Crystal; Space group; Case; Theory; Remark; Result
Al₂NP; R3m; carbon on the nitrogen site (C_N), 1 in 7; r²SCAN+D3(BJ); -; "lattice constant a 3.411 Å; lattice constant c 17.59 Å; mean distance from the doped site to its 4 nearest neighbours 1.998 Å; change in volume per atom -0.185 %"
Sc2SiS; R-3m; -; r²SCAN; -; formation energy -1.45 eV/atom
BCo₆Ge₂; P6̄2m; -; SevenNet-0 (machine-learned potential); -; "shear modulus (Hill average) 67.31 GPa; Young's modulus (Hill average) 184.1 GPa; elastic constant C11 326.0 GPa; elastic constant C12 196.8 GPa; elastic constant C13 198.5 GPa; elastic constant C33 259.8 GPa"
Cs₂Hg₃I₈; Cm; -; WC; -; "computed widest gap near the Fermi level 1.812 eV; computed gap between filled and empty levels 1.812 eV"
CoSb₂Sm(100) surface; P4/nmm; 4.3 Å film; r²SCAN; -; "density of states within about 0.2 eV of the Fermi level 0.950 states/eV per atom; spin polarisation near the Fermi level 62.30 %; largest spin moment on one atom 5.567 μB"
NiAs-type AlAs; P63/mmc; Zn substituting for Al, 1 in 18; r²SCAN; -; substitution energy 0.90 eV
NbP₃Ta₂; R32; -; PBEsol; -; bulk modulus 210 GPa
B₂MnO₆Sr; R3̄; neutral vacant boron site (Va_B), 40-atom cell; r²SCAN; doubtful; "net spin moment of the cell 9 μB; largest spin moment on one atom 2.673 μB"
GeInS₃; P3̄1m; -; HISS; -; "computed smallest direct gap 3.182 eV; hole mass (harmonic mean over directions) 1.375 m_e"
Hf2Zr2FeNiAs2; Pm; -; r²SCAN+rVV10; -; volume 17.2 Å³/atom
CoTi₄Zn₃; P4/mmm; -; PBEsol; -; "lattice constant a 3.020 Å; lattice constant c 12.56 Å; density 6.473 g/cm³; mean distance to the nearest neighbour 2.634 Å; shortest distance between two atoms 2.556 Å"
SrAg5Se4; Immm; (100) surface, 6.3 Å film; r²SCAN; -; density of states within about 0.2 eV of the Fermi level 0.227 states/eV per atom